First-principles data

DFT-r2SCAN gives NH4PdCl3 [P-4m2] a shortest N–H distance of 1.03 Å, a shortest H–Cl distance of 2.44 Å and a shortest Pd–Cl distance of 2.46 Å.
r²SCAN+rVV10 predicts that LaAc2ThBi4 [P2/m] has a Bi 6p-band center vs. EF (occupied states) of -2.44 eV.
DFT-r2SCAN predicts that Mg2Pt8As [P4/mmm] has a shortest Pt–As distance of 2.53 Å, a shortest Pt–Pt bond length of 2.77 Å and a shortest Mg–Pt distance of 2.78 Å.
r²SCAN+rVV10 predicts that NaTl2YCl6 [P21/c] has a formation energy relative to the convex hull of 12 meV per atom, an E_coh per atom of 3.83 eV per atom, a theoretical density of 4.35 g cm⁻³ and a ΔEf with SOC of -1.990 eV per atom.
DFT-r2SCAN gives TaV2P [Cmcm] a B0 of 227 GPa.
DFT-r2SCAN gives ErCuPb [P63mc] a density of states at the Fermi energy of 0.12 per eV per atom.
DFT-r2SCAN gives La3Pt2Cu2Ge4 [Immm] a calculated band-gap energy (incl. SOC) of 0.00 eV.
DFT-r2SCAN predicts that KIn5S8 [C2/m] has a shortest In–S distance of 2.44 Å and a shortest K–S distance of 3.30 Å.
r²SCAN+U gives Sr2Mn(BO3)2 [R-3m] a formation energy relative to the convex hull of 24 meV per atom and a theoretical density of 4.41 g cm⁻³.
r²SCAN+rVV10 predicts that 121Sb Mössbauer spectroscopy of Cs3AlSb2 [Ibam] has an antimony isomer shift referenced to InSb of 0.79 mm/s, a quadrupole coupling eQV_zz at the Sb site of 8.07 mm/s, an electric field gradient Vzz at Sb of -18.4 ×10²¹ V/m² and an EFG asymmetry (Sb) of 0.31.
DFT-r2SCAN gives Ba4ZnTiTa2O12 [I41/amd] a volume of 13.5 Å³/atom.
DFT-r2SCAN predicts that CaMg2In [Pmmn] has a B0 of 37 GPa.
r²SCAN+U+rVV10 shifted to the HSE06 gap predicts that NaCdVCl6 [P-31c] has a direct optical absorption onset E_onset at 1 μm⁻¹ of 3.10 eV, a calculated onset–gap separation (E_onset − E_gap) of 0.12 eV, a direct optical absorption onset E_onset at 10 μm⁻¹ of 5.47 eV, a 589 nm absorption coefficient due to k-conserving transitions of 0.00 per μm and a photovoltaic efficiency limit of a 0.5 μm film from direct optical transitions of 1.6 %.
r²SCAN shifted to the HSE06 gap gives YScF6 [Fm-3m] a direct optical absorption onset E_onset at 10 μm⁻¹ of 9.85 eV, a 589 nm absorption coefficient due to k-conserving transitions of 0.00 per μm and a photovoltaic efficiency limit of a 0.5 μm film from direct optical transitions of 0.0 %.
DFT-r2SCAN gives Ca5In2Sn [I4/mcm] (remark: metallic, and in good metals electrons carry most of the heat) a B/G of 1.69, a longitudinal speed of sound of 3.92 km/s, a transverse speed of sound of 2.25 km/s, an average sound speed v_avg of 2.50 km/s, a θD of 234 K and a κph,min of 0.46 W m-1 K-1.
DFT-r2SCAN gives AuCd-type MoPt a B0 of 297 GPa.
DFT-r2SCAN gives Rh4ZnAl3 [Pmmm] an average atomic basin volume of rhodium from Bader analysis of 20.0 Å³, an average atomic basin volume of zinc from Bader analysis of 10.4 Å³ and an average atomic basin volume of aluminum from Bader analysis of 5.0 Å³.
DFT-r2SCAN predicts that Ti2RuCu [P4/mmm] has a λ at the reflectance dip of 450 nm and a reflectance at the local minimum of the reflection spectrum of 49 %.
DFT-HSE06 gives Am6TeO12 [R-3] a calculated Eg (direct) of 1.96 eV.
DFT-r2SCAN gives HoCu4Cd [F-43m] a shortest Cu–Cu bond length of 2.50 Å, a shortest Cu–Cd distance of 2.95 Å and a shortest Ho–Cu distance of 2.95 Å.
DFT-r2SCAN predicts that TiVW2 [Immm] has an absorption cross section per particle volume (C_abs/V) for a small sphere immersed in water, 400 to 700 nm of 12 μm²/μm³ and an absorption cross section per particle volume (C_abs/V) for a small sphere immersed in water, 700 to 1350 nm of 4.7 μm²/μm³.
DFT-r2SCAN gives Ca2CoGa3 [P63/mmc] an electric field gradient Vzz at Ca of 1.87 ×10²¹ V/m², an EFG asymmetry (Ca) of 0.01, a magnitude of the Ca quadrupole coupling constant of 1.85 MHz, a highest nuclear quadrupole resonance frequency of calcium of 0.396 MHz, an electric field gradient Vzz at Co of -0.72 ×10²¹ V/m² and an EFG asymmetry (Co) of 0.79.
DFT-r2SCAN predicts that Ca3Pd9B2Bi [P-3m1] has a worst-axis resistivity scaling figure of merit ρ0 × λ of 59.5 ×10⁻¹⁶ Ω m².
r²SCAN+rVV10 gives NbHSeS [R3m] a formation energy relative to the convex hull of 0.0 meV per atom, an E_coh per atom of 4.66 eV per atom and a theoretical density of 5.30 g cm⁻³.
r²SCAN+U+rVV10 gives RbBiVI6 [P312] a formation energy relative to the convex hull of 48 meV per atom, a theoretical density of 4.64 g cm⁻³ and a ΔEf with SOC of -0.786 eV per atom.
DFT-r2SCAN gives Zr3TiN [Pm-3m] an unscreened free-carrier plasma energy ħω_p of 3.09 eV, a ħω of the lowest plasmon of 16.77 eV, a plasmonic quality factor −ε1/ε2 at 633 nm of 0.04, a solar-weighted absorptance of an optically thick sample of 43 %, a fraction of daylight transmitted by a 10-nm-thick film of 28 % and an average interband ε₂ between 800 and 2500 nm of 41.
r²SCAN+rVV10 shifted to the HSE06 gap gives C11H10N4 [P-1] a RI at 589 nm (almost normal to the bc plane) of 1.59, an index of refraction at 42° to the b-axis for a wavelength of 589 nm of 1.92 and a refractive index at 589 nm at 43° to the c axis of 2.19.
As measured, Na2Np2O7 (phase not stated) has a formation enthalpy of -2894 kJ/mol (298.15 K). r²SCAN+U gives Na2Np2O7 [P21/c] a formation energy of -2.76 eV per atom.
r²SCAN+U predicts that Co3Nb(PO4)4 [Pm] has an average atomic basin volume of cobalt from Bader analysis of 9.3 Å³, an average atomic basin volume of niobium from Bader analysis of 9.4 Å³, an average atomic basin volume of phosphorus from Bader analysis of 2.8 Å³ and an average atomic basin volume of oxygen from Bader analysis of 14.8 Å³.
r²SCAN+rVV10 shifted to the HSE06 gap gives KCeTe2 [R-3m] a calculated onset–gap separation (E_onset − E_gap) of 0.74 eV, a direct optical absorption onset E_onset at 10 μm⁻¹ of 3.66 eV, a 589 nm absorption coefficient due to k-conserving transitions of 0.00 per μm and a photovoltaic efficiency limit of a 0.5 μm film from direct optical transitions of 6.3 %.
DFT-r2SCAN predicts that YMg10Ag2 [Fmmm] has a plasma energy ħω_p of 4.74 eV, a Fermi velocity vF (rms) of 6.12 ×10⁵ m/s, an interconnect figure of merit ρλ of 14.7 ×10⁻¹⁶ Ω m², a minimum unscreened plasma frequency of 4.49 eV, a largest principal plasma frequency of 4.99 eV and a ρ × λ (best axis) of 14.0 ×10⁻¹⁶ Ω m².
r²SCAN+rVV10 predicts that TlNiS [P21/c] has a S 3p-band center vs. EF (occupied states) of -4.40 eV.